First-principles data

reaction Ru(C2H5)Cp(CO)2* + O* → Ru(cyclo[CCHCHCHCH])(C2H5)(CO)2* + OH* on Ru(0001) precovered with 7.5 O per nm², 1.59 nm² cell / rev-vdW-DF2 / C–H distance in the transition state, breaking bond: 1.29 Å / hydrogen-oxygen distance in the activated complex (bond being formed): 1.42 Å / imaginary frequency of the transition state (magnitude, rigid slab): 1026 1/cm / Q_ads^TS (Bader, net): -1.22 e / zero-point vibrational energy correction to the forward reaction barrier: -0.17 eV